compound, space group, case, method, result
AgMgZn, #187, -, DFT-r2SCAN, "near-Fermi-level density of states (DOS, window half-width ≈ 0.4 eV) 0.254 states/eV per atom"
CaRh2Y, #123, "neutral V_Rh, pure-element reservoirs, 32-atom supercell", DFT-r2SCAN, formation enthalpy 0.9 eV